| Crystal | Symmetry | Case | Theory | Remark | Result |
|---|---|---|---|---|---|
| rhombohedral MgZn$_2$In$_2$O$_6$ | R3m | ε$_{biax}$ = +1.6% in the (0001) plane | GGA-PBEsol | doubtful | directionally averaged hole effective mass (harmonic mean) 1.436 m_e |
| orthorhombic K$_5$AuO$_2$I$_2$ | Pbam | under 1 GPa | WC | doubtful: the result may have an error that comes from the set-up or the analysis | directionally averaged hole effective mass (harmonic mean) 5.942 m_e |
| orthorhombic GeSiO$_4$ | Cmmm | - | PBEsol+U | - | directionally averaged hole effective mass (harmonic mean) 1.256 m_e |
| orthorhombic K$_2$S | Pnma | lattice fixed to that of Rb$_2$S | mBJ | doubtful | directionally averaged hole effective mass (harmonic mean) 4.956 m_e |
| monoclinic In$_2$Ga$_3$P$_5$ | C2 | - | PBE+D3 | - | directionally averaged hole effective mass (harmonic mean) 0.173 m_e |
| rhombohedral NaInO$_2$ | R-3m | (0001) in-plane biaxial strain of +2.4%, no out-of-plane cell relaxation | GGA-PBEsol | doubtful | directionally averaged hole effective mass (harmonic mean) 2.553 m_e |
| orthorhombic SnGeSi$_2$O$_8$ | Imm2 | uniaxial strain ε = +1% along [010] | r²SCAN | - | directionally averaged hole effective mass (harmonic mean) 1.382 m_e; strain energy 1.110 meV/atom; uniaxial normal stress (compression negative) 4.340 GPa |
| rhombohedral Cd$_4$ZnS$_3$Se$_2$ | R3m | ε$_{biax}$ = +2.4% in the (0001) plane | mBJ | - | directionally averaged hole effective mass (harmonic mean) 0.588 m_e |
| GaAlO3 | R3c | - | GGA-PBEsol | - | directionally averaged hole effective mass (harmonic mean) 1.484 m_e |
| orthorhombic YAgSTe | Pmm2 | - | AM05 | doubtful: the gap is so narrow that the bands may be inverted | directionally averaged hole effective mass (harmonic mean) 0.679 m_e |
| orthorhombic HfTiSi$_2$O$_8$ | Pmmm | - | GLLB-SC | - | directionally averaged hole effective mass (harmonic mean) 2.416 m_e |
| tetragonal BaCaTi$_2$O$_6$ | I4mm | - | GGA-PBE | doubtful | directionally averaged hole effective mass (harmonic mean) 1.423 m_e |
| BiAlO3 | R3m | on the lattice of BiFeO3 | GGA-PBE | - | directionally averaged hole effective mass (harmonic mean) 1.417 m_e |
| cubic AlF$_3$ | Pm-3m | ε$_{biax}$ = -1% in the (001) plane | r²SCAN | doubtful | directionally averaged hole effective mass (harmonic mean) 2.496 m_e |
| orthorhombic SnO | Cmc2$_1$ | under 0.5 GPa | PBE+D3(BJ) | - | directionally averaged hole effective mass (harmonic mean) 0.915 m_e |
| rhombohedral HfZr$_4$O$_{10}$ | R-3m | - | r2SCAN+D3(BJ)-ATM | - | directionally averaged hole effective mass (harmonic mean) 0.718 m_e |
| cubic BaTiO3 | Pm-3m | +3% biaxial strain in the (001) plane | GGA-PBEsol | - | directionally averaged hole effective mass (harmonic mean) 1.165 m_e |
| monoclinic MgGeO$_2$ | C2/m | - | vdW-DF-cx | - | directionally averaged hole effective mass (harmonic mean) 1.454 m_e |
| trigonal Nb$_2$SnO$_6$ | P-3m1 | under 6 GPa | GLLB-SC | - | directionally averaged hole effective mass (harmonic mean) 1.578 m_e |
| rhombohedral B$_2$O$_3$ | R-3c | ε$_{biax}$ = +1% in the (0001) plane | r2SCAN+rVV10 | doubtful | directionally averaged hole effective mass (harmonic mean) 1.907 m_e |
| tetragonal CdZn$_4$S$_5$ | I-4m2 | - | r²SCAN | - | directionally averaged hole effective mass (harmonic mean) 0.402 m_e |
| HfTiI8 | P2 | -0.5% uniaxial strain along [100] | PBE+D3(BJ) | - | directionally averaged hole effective mass (harmonic mean) 0.555 m_e; strain energy 0.109 meV/atom; uniaxial normal stress (compression negative) -0.166 GPa |
| PbSnS2 | P21/c | - | GGA-PBE | - | directionally averaged hole effective mass (harmonic mean) 0.257 m_e |
| orthorhombic Rb$_2$S$_3$ | Cmc2$_1$ | (100) in-plane biaxial strain of +1%, no out-of-plane cell relaxation | LDA | doubtful: the differences between the cells may be largely numerical noise or rounding | directionally averaged hole effective mass (harmonic mean) 3.164 m_e |